Zr2MnRh (P4/mmm) / HSE06 / average DOS within approximately ±0.4 eV of the Fermi level 0.262 states/eV per atom
Ba₆Na₂CdIn₃ (Immm) / r²SCAN / average DOS within approximately ±0.4 eV of the Fermi level 0.846 states/eV per atom
Pb5Si7 (P3m1) / r²SCAN / average DOS within approximately ±0.4 eV of the Fermi level 0.248 states/eV per atom
Ti₃Ni₃In₂Ga (Amm2) / LDA / average DOS within approximately ±0.4 eV of the Fermi level 0.707 states/eV per atom